r2SCAN meta-GGA run on Si₃Y₄ in I4̄3d (remark: the crystal is unstable) finished: energy given off on taking up H2 = 2.01 eV per molecule
r2SCAN meta-GGA run on AgMgZr₂ in P4/mmm (remark: the crystal is unstable) finished: energy given off on taking up H2 = 2.51 eV per molecule
r2SCAN meta-GGA run on As₄Sc₅Te in Immm (remark: the crystal is unstable) finished: energy given off on taking up H2 = 0.87 eV per molecule
r2SCAN meta-GGA run on AlSb₂Ti₅ in I4/mcm finished: energy given off on taking up H2 = 1.10 eV per molecule, mass that the first step takes up as H2 = 0.40 %